Calculated properties

ωB97M-V//PBE0-D3(BJ) predicts that gaseous Fe(C5Me5)2 has a ground-state spin multiplicity of 1. ωB97M-V//ωB97X-D3(BJ) predicts that gaseous HfOCl⁻ (anion of: chlorooxohafnium) has a spin multiplicity of the ground state of 1.